DFT results

We ran rev-vdW-DF2 on B5H9 (I4mm) (remark: doubtful) and found that its lattice constant a is 6.984 Å and its lattice constant c is 5.148 Å. Experiment gives B5H9 (I4mm) a = 7.16, c = 5.38 Å (tetragonal).